When spinel cadmium indate (+1.6% (001) biaxial strain) is calculated with AM05, the effective mass of electrons is 0.14 m₀.
We ran SCAN on CdSnO3 (cadmium metastannate) [#8] and found that its effective mass of electrons is 0.16 m₀.
When ordered W0.25Mo0.75S2 [#187] is calculated with rVV10, the effective mass of electrons is 0.68 m₀.
When ordered Ge0.5Si0.5O2 [#5] (-0.75% (001) biaxial strain) is calculated with DFT (PBE), the effective mass of electrons is 0.58 m₀.